With r2SCAN, we obtain for Pd4Pt3In (C2/m) an elastic constant C46 of 6.4 GPa.

Calculations on elpasolite-type K2NaGaF6 (Fm-3m) with r2SCAN yield an elastic constant C11 of 106 GPa, an elastic constant C12 of 26.1 GPa and an elastic constant C44 of 26.4 GPa.

With r2SCAN, we obtain for ZrPd6Al (P4/mmm) an elastic constant C11 of 247 GPa, an elastic constant C12 of 156 GPa, an elastic constant C13 of 150 GPa, an elastic constant C33 of 245 GPa, an elastic constant C44 of 102 GPa and an elastic constant C66 of 93.1 GPa.

With r2SCAN, we obtain for fergusonite neodymium niobate an elastic constant C46 of 6.5 GPa.